DFT results

PBEsol run on Ba₂CaTi₃O₉ [Cmmm, #65], sheared by +1.2% between the [001] and [100] axes (remark: doubtful: the result may have an error that comes from the set-up or the analysis) finished: electron effective mass = 0.57 mₑ